* PtPdZn₄, (100) thin film, approximately 8 Å thick, indexed in the unit cell of the ordered structure: PBEsol N(E) within ~0.2 eV of E_F 0.311 states/eV per atom
* YbGa₂Al₂ (I4/mmm), (100) surface plane, slab thickness = 8.3 Å: PBEsol N(E) within ~0.2 eV of E_F 1.287 states/eV per atom
* SrMg₂Cu₂Sn₂ (R3̄m), (101̄1) surface plane, slab thickness = 11.5 Å: HSE06 N(E) within ~0.2 eV of E_F 0.276 states/eV per atom
* HfTiAsP (P3̄m1), (112̄0) surface plane, slab thickness = 3.6 Å: rev-vdW-DF2 N(E) within ~0.2 eV of E_F 0.564 states/eV per atom
* Ba₂RhNi₂ (R3̄m): PBEsol N(E) within ~0.2 eV of E_F 0.807 states/eV per atom, elastic tensor component C11 114.2 GPa, elastic tensor component C12 42.66 GPa, elastic tensor component C13 1.87 GPa, elastic tensor component C33 30.27 GPa, elastic tensor component C44 -1.33 GPa
* Ni₂AuSn₄ (R3̄m), (101̄1) surface plane, slab thickness = 7.2 Å: HSE06 N(E) within ~0.2 eV of E_F 0.337 states/eV per atom
* Cs₂LiFeCl₆, (110) thin film, around 14 angstroms thick, outermost chlorine swapped out for iodine: HSE06 N(E) within ~0.2 eV of E_F 0.114 states/eV per atom, spin polarization ratio near the Fermi energy -64.67 %, highest spin magnetic moment among all atomic sites 4.175 μ_B
* Pd₂B (Pnnm), (110) surface plane, slab thickness = 3.5 Å: r2SCAN N(E) within ~0.2 eV of E_F 0.445 states/eV per atom
* AgIn₁₂Bi₆ (R3̄), (0001) surface plane, slab thickness = 9.2 Å: r2SCAN N(E) within ~0.2 eV of E_F 0.429 states/eV per atom
* Mg₃Ga (Pm3̄m): r2SCAN N(E) within ~0.2 eV of E_F 0.363 states/eV per atom, average band velocity magnitude at E_F 10.44 10⁵ m/s
* TiNi₅ (Cmmm), (010) surface plane, slab thickness = 10.5 Å: r2SCAN N(E) within ~0.2 eV of E_F 1.085 states/eV per atom
* AuAsTe (P2₁/c), (001) surface plane, slab thickness = 12.9 Å: LDA N(E) within ~0.2 eV of E_F 0.394 states/eV per atom
* BaPdP (I4₁md): PBEsol N(E) within ~0.2 eV of E_F 0.586 states/eV per atom, polycrystalline shear modulus in the Voigt-Reuss-Hill approximation 31.65 GPa, Hill Young's modulus E_H 83.50 GPa, elastic tensor component C11 104.2 GPa, elastic tensor component C12 58.79 GPa, elastic tensor component C13 58.31 GPa
* Co₇Ni₂ (P3̄1m), (0001) surface plane, slab thickness = 12.0 Å: PBEsol N(E) within ~0.2 eV of E_F 1.115 states/eV per atom, spin polarization ratio near the Fermi energy -71.00 %, highest spin magnetic moment among all atomic sites 1.779 μ_B
* CuAsSe (Pnma), (100) surface plane, slab thickness = 11.6 Å: optB88-vdW N(E) within ~0.2 eV of E_F 0.053 states/eV per atom
* Hf₄O, (010) thin film, around 14 angstroms thick, outermost hafnium swapped out for zirconium: r2SCAN N(E) within ~0.2 eV of E_F 0.742 states/eV per atom
* IrPt (R-3m), (10-11) surface, 7.1 Å film: MGGAC N(E) within ~0.2 eV of E_F 1.244 states/eV per atom
* Ga₄N₃As (Cm): r2SCAN N(E) within ~0.2 eV of E_F 0.058 states/eV per atom
* Hf₅RhSb₂ (I4/mcm), (101) surface plane, slab thickness = 9.8 Å: HSE06 N(E) within ~0.2 eV of E_F 0.629 states/eV per atom
* CaTcF6 (Fm-3m): mBEEF N(E) within ~0.2 eV of E_F 1.941 states/eV per atom
* AuGeP₂ (I4̄2d), (110) surface plane, slab thickness = 9.8 Å: optB88-vdW N(E) within ~0.2 eV of E_F 0.295 states/eV per atom
* CoPt₂Ni (Pmm2), (110) surface plane, slab thickness = 4.3 Å: PBEsol N(E) within ~0.2 eV of E_F 1.363 states/eV per atom, spin polarization ratio near the Fermi energy -60.55 %, highest spin magnetic moment among all atomic sites 2.031 μ_B
* Nb (Cccm), (001) surface plane, slab thickness = 21.6 Å: HSE12s+SOC N(E) within ~0.2 eV of E_F 0.951 states/eV per atom
* CaIr2Sn2 (P4/nmm), (110) surface, 4.4 Å film: PBEsol (remark: doubtful) N(E) within ~0.2 eV of E_F 0.467 states/eV per atom